Calculated properties

At the r²SCAN+SOC level, magnesium-site manganese (Mn(Mg)) (next to 5 Au, 3 In and 6 Mg) in InAu3Mg4 (R-3m, No. 166) (25% Mn) shows a DOS near EF (about ±0.4 eV) of 0.311 states/eV per atom, a net μ_spin per cell of 4.071 Bohr magnetons, a maximum atom-resolved spin moment of 4.070 Bohr magnetons and a largest magnitude of the atomic orbital moment μL of 0.019 Bohr magnetons.